DFT results

In2Al3N5 (space group I-4m2) by DFT (r2SCAN) → ΔEf -0.93 eV per atom
TiSnS3Se (space group C2/m) by PET-OMAD-S (machine-learned potential) → V/N 21.6 Å³ per atom